Simulation summary

| Crystal | System | Method | Remark | Result |
|---|---|---|---|---|
| α-quartz SiO<sub>2</sub>(0001) with 9.7 Q2 silanols (OH groups) per nm² | etch step (*O)2SiF(OH) + HF(g) → (*O)SiF2(OH) + *OH (HF breaking the Si-O back bond), lateral cell area of 1.44 nm² | transition-state theory on RPBE//r2SCAN+rVV10 | r2SCAN+rVV10 missed its lab check on barriers | log10 of the rate of crossing the barrier in s⁻¹ (from the gas at 1 Torr, per free site, 25 °C) -22.8; log10 of the rate of crossing the barrier in s⁻¹ (from the gas at 1 Torr, per free site, 250 °C) -12.0; log10 of the rate of crossing the barrier in s⁻¹ (from the gas at 1 Torr, per free site, 600 °C) -6.1; log10 of the rate constant of crossing the barrier in s⁻¹ (from the adsorbed state, 25 °C) -16.1; log10 of the rate constant of crossing the barrier in s⁻¹ (from the adsorbed state, 250 °C) -3.8 |
| fcc Ir(111) – a-TaN – fcc Ir(111) junction, a-TaN melt-quenched and about 20 Å thick | lowest in energy of 3 small cells sampled, bottom-to-top listing, close-packed rows in parallel, both electrodes aligned | r2SCAN meta-GGA | this method missed its lab check; a learned potential made the glass | rigid work of separation (at the weakest rigid cut) 3.89 J/m²; relaxed work of separation (at the weakest rigid cut) 3.62 J/m²; rigid work of separation (between the lower Ir and the TaN) 6.10 J/m²; rigid work of separation (between the TaN and the upper Ir) 6.19 J/m² |
| a-InGaZnO<sub>4</sub> (cooling rate 3 K/ps) | O atom (bonded to 3 Ga and 1 Zn; 2.73 Å from the defect) at interstitial H (charge -1; as H on metal; nearest metals Zn at 1.6 Å, Zn at 1.9 Å, In at 2.5 Å, Zn at 2.7 Å and In at 2.8 Å) | r2SCAN meta-GGA | not checked against measurements; a learned potential made the glass; usually not the lowest form at this charge; includes a lasting rearrangement of the glass; without the cell's charged background, about 0.2 eV higher per unit of positive charge; with the core hole its sign may differ | initial-state O 1s binding-energy shift (relative to its element's mean in the defect-free film) 0.46 eV; initial-state O 1s binding-energy shift (relative to the same atom without the defect) -0.10 eV |
| short-circuited TaC(111)/ZrO<sub>2</sub>(001)/TaC(111) capacitor with a polar Pca2_1 film and Ta-terminated electrodes | single-domain slab with 8 cation planes, rock-salt-structured TaC strained to match it, abrupt contacts, P = 0 for cubic fluorite | RPBE on r2SCAN+rVV10 geometries | the same calculation in r2SCAN+rVV10 missed its lab check; includes any change in the interface's bonding | change in the electron barrier on polarization switching (pointing away from the electrode minus toward it) -0.56 eV |
| HfO<sub>2</sub>:(Al,Ta) in the polar Pca2₁ phase, on 3.12% and 3.12% of cation sites respectively | fully relaxed, one Hf<sub>30</sub>AlTaO<sub>64</sub> special quasirandom structure (SQS), single-domain, x_1 along the long axis and x_3 along P, with P referenced to fluorite | r2SCAN+rVV10 | not checked against measurements | elastic constant C44 95 GPa; elastic constant C55 94 GPa; elastic constant C66 133 GPa |
| (Ca, Ti)-codoped w-AlN with Ca on 12.5% and Ti on 12.5% of cation sites | zero stress, one Al<sub>36</sub>Ca<sub>6</sub>Ti<sub>6</sub>N<sub>48</sub> special quasirandom structure (SQS) | r2SCAN meta-GGA | the same calculation in r2SCAN+rVV10 missed its lab check | optical permittivity perpendicular to c 4.92; optical permittivity along c 5.17 |
| O vacancy near the a-Al<sub>2</sub>O<sub>3</sub>/c-In<sub>2</sub>O<sub>3</sub>(001) (bixbyite) interface | 7.3 Å into the bixbyite In2O3 from interface 1, total charge +1, reaction: H in the O vacancy → the vacancy + H on a nearby anion | HSE06 + transition-state theory with a kT/h prefactor | one path at one site in one model; not checked against measurements | log10 of the zero-point-corrected forward rate per second (at 125 °C) -7.7; log10 of the zero-point-corrected forward rate per second (at 400 °C) 0.9; log10 of the zero-point-corrected reverse rate per second (at 125 °C) 5.2; log10 of the zero-point-corrected reverse rate per second (at 400 °C) 8.6 |
| free-standing ZrO<sub>2</sub> slab (parent phase: monoclinic P21/c, orientation: (-111), cation layers: 5) | with 4 NH in place of 4 O per face in a 44 Å² surface unit cell | one-shot HSE06 on r2SCAN+rVV10 orbitals and geometries | not checked against measurements | surface energy (mean of both faces, relative to the crystal and free NH3 and H2O at 0 K) 2.6 J/m2; energy relative to the bulk monoclinic (P21/c) phase and free NH3 and H2O at 0 K 728.9 meV per cation; energy change from the bare film (per O replaced by NH, taking up NH3 and giving off H2O, negative if favorable) 1.100 eV |